Simulation summary

[r2SCAN+U] NiSnO3 in R3c, at T = 600 K: κL along a in a single 100 nm grain = 5.3 W m-1 K-1, phonon thermal conductivity in the b direction inside one 100 nm grain = 5.3 W m-1 K-1, κL along c in a single 100 nm grain = 5.7 W m-1 K-1
[r²SCAN] K2Sn2Si2O7 in P-3m1, at T = 600 K: κL along a in a single 100 nm grain = 2.0 W m-1 K-1, phonon thermal conductivity in the b direction inside one 100 nm grain = 2.0 W m-1 K-1, κL along c in a single 100 nm grain = 1.0 W m-1 K-1
[r2SCAN+rVV10] ZrGeTeSe3 in Cmc21, at T = 600 K: κL along a in a single 100 nm grain = 3.7 W m-1 K-1, phonon thermal conductivity in the b direction inside one 100 nm grain = 0.37 W m-1 K-1, κL along c in a single 100 nm grain = 1.1 W m-1 K-1
[r²SCAN] EuGa2Si2O8 in P-3, at 600 K: κL along a in a single 100 nm grain = 1.4 W m-1 K-1, phonon thermal conductivity in the b direction inside one 100 nm grain = 1.4 W m-1 K-1, κL along c in a single 100 nm grain = 1.1 W m-1 K-1
[r2SCAN+rVV10] RbBaPS4 in Pnma, at T = 300 K: κL along a in a single 100 nm grain = 0.33 W m-1 K-1, phonon thermal conductivity in the b direction inside one 100 nm grain = 0.50 W m-1 K-1, κL along c in a single 100 nm grain = 0.36 W m-1 K-1
[r2SCAN+rVV10] Ba2ZrTe2S2 in I4/mmm, at T = 600 K: κL along a in a single 100 nm grain = 1.6 W m-1 K-1, phonon thermal conductivity in the b direction inside one 100 nm grain = 1.6 W m-1 K-1, κL along c in a single 100 nm grain = 0.54 W m-1 K-1
[r²SCAN] GaP in P42/mnm, at T = 300 K: κL along a in a single 100 nm grain = 12 W m-1 K-1, phonon thermal conductivity in the b direction inside one 100 nm grain = 12 W m-1 K-1, κL along c in a single 100 nm grain = 18 W m-1 K-1
[r²SCAN] Ba2Ho(BO3)2Cl in P21/m, at T = 300 K: κL along a in a single 100 nm grain = 1.3 W m-1 K-1, phonon thermal conductivity in the b direction inside one 100 nm grain = 1.4 W m-1 K-1, κL along c in a single 100 nm grain = 0.91 W m-1 K-1